MgZn3Se4 (P-43m), O interstitial, an ordered alloy
functional: r²SCAN
minimum O–Se interatomic distance in charge state +1: 1.79 angstrom
minimum O–Se interatomic distance in charge state 0: 1.84 angstrom